At the DFT-r2SCAN level, Ag substituting for Zn (site 5 of 5) in CdZn5S2Se4 [P1] (1 in 10) (remark: doubtful) shows a net spin magnetisation per cell of 0.358 Bohr magnetons and a largest on-site spin moment of 0.077 Bohr magnetons.
According to BLYP, a (110)-oriented Nb₂WCrC₂ surface [P4mm] (8.9 Å thick film) has a density of electronic states g(E) within roughly 0.2 eV on either side of the Fermi level of 0.718 states/eV per atom.
According to DFT-r2SCAN, Te-site P in Y<sub>2</sub>Se<sub>2</sub>Te [Immm] (sublattice concentration 1/7) has a calculated largest energy gap near the Fermi level of 0.942 eV and a calculated occupied-unoccupied gap of 0.718 eV.
At the SevenNet-0 (machine-learned potential) level, the (110) face of Hf<sub>3</sub>Zr<sub>2</sub>C<sub>5</sub> [I4/mmm] (6.9 Å thick) shows a surface energy σ of 1.78 J/m^2.
According to r2SCAN+SOC, the (110) face of Mg<sub>4</sub>Au<sub>3</sub>Ga [P4/mmm] (4.6 Å thick) has a work function φ of 4.02 eV.
According to DFT-r2SCAN, Ga-site Al in Co<sub>3</sub>GaC [Pm-3m] (sublattice concentration 1/7) has a substitution energy of -0.65 eV.
At the DFT-PBEsol level, the (10-10) surface of SnGe [P63mc] (11.2 Å film, hydrogen-capped) shows a conduction band minimum below the vacuum level of 4.09 eV.
At the DFT-r2SCAN level, a (001) film of Au3Ag6In2 (about 10 Å thick (on the ordered crystal's own axes), with Bi for the outermost Ag) (remark: doubtful) shows a density of electronic states g(E) within roughly 0.2 eV on either side of the Fermi level of 0.296 states/eV per atom.
At the DFT-HSE06 level, a neutral Sc antisite on the Te site (site 1 of 3) in Sc<sub>5</sub>SiTe<sub>5</sub> [P-1] (relative to the pure elements, supercell of 33 atoms) (remark: doubtful: it includes the strain energy of another functional's geometry) shows a defect formation enthalpy ΔH<sub>f</sub> of 2.95 eV.
At the r2SCAN+D3(BJ)-ATM level, Bi substituting for Te (4-fold site) in K6InTe4Cl [P63mc] (1 in 16) shows a net spin magnetisation per cell of 1 Bohr magnetons and a largest on-site spin moment of 0.362 Bohr magnetons.
According to DFT-PBEsol, PdNi<sub>6</sub> [R-3m] has a c<sub>13</sub> of 131.8 GPa, a c<sub>33</sub> of 397.7 GPa, a c<sub>44</sub> of 86.71 GPa, a largest on-site spin moment of 0.718 Bohr magnetons, a Voigt-Reuss-Hill Poisson ratio ν<sub>VRH</sub> of 0.305 and an aggregate compressional wave velocity V<sub>P</sub> of 6.033 km/s.
At the DFT-HSE06 level, the (10-10) surface of MnPtF6 [R-3] (6.0 Å film) (remark: not the ground state) shows a calculated energy gap of 0.80 eV.